First-principles data

Ti2AuN MAX phase, rich: N / r²SCAN / surface energy of the most stable facet and termination in the N-rich limit: 1.69 J/m^2 / work function Φ for the most stable facet and termination at the N-rich limit: 4.04 eV
Ti2C in P-3m1, (01-13) surface / r²SCAN / work function Φ: 3.7 eV
Ba2Sr2NiFeMo2O12 in Pmmm / r2SCAN+U / largest atomic magnetic moment: 3.54 Bohr magnetons / J_s: 0.00 T / ferromagnetic stabilization energy relative to the lowest competing magnetic order: -10 meV per magnetic atom
MnNi2InN in P-3m1 / r²SCAN / largest atomic magnetic moment: 2.89 Bohr magnetons / J_s: 0.00 T / absolute value of the spin polarization at E_F: 0.00 % / ferromagnetic stabilization energy relative to the lowest competing magnetic order: -10 meV per magnetic atom
Na6CrO4(O2)2 in Pmn21 / r²SCAN / density ρ: 2.76 g/cm³ / energy above the convex hull of competing phases: 32 meV atom⁻¹ / cohesive energy E_c: 3.75 eV per atom
KNdTeSe in R3m / r2SCAN+rVV10 / bulk modulus: 34 GPa
PaV2Si2C in I4/mmm, (114) surface / r²SCAN / work function Φ: 3.2 eV
ordered Ta1.5Nb0.5Ni in Cmmm / r²SCAN / net spin moment: 0.0 Bohr magnetons per atom